{"compound": "Cu1 Ir1 S2", "space_group": "C2/m, no. 12", "system": "(100) slab, 5.8 Å slab", "method": "HLE16", "remark": "doubtful: the cells may differ in a second way, such as a distortion that only some of them made, so their differences needn't come from the stated change", "VBM depth below vacuum [eV]": 4.80}
{"compound": "C3 Mg2", "space_group": "Pnnm, no. 58", "system": "(001) slab, 5.6 Å slab", "method": "AM05", "VBM depth below vacuum [eV]": 3.15}
{"compound": "B2 C8 N8 Zn1", "system": "neutral carbon on the nitrogen site (site 2 of 2) in a sheet, 19 atoms per supercell", "method": "GAM", "remark": "doubtful", "VBM depth below vacuum [eV]": 9.64}
{"compound": "GaAlAsSb", "space_group": "Pmc21", "system": "(010) surface, 14.4 Å film", "method": "DFT-PBEsol", "VBM depth below vacuum [eV]": 4.62}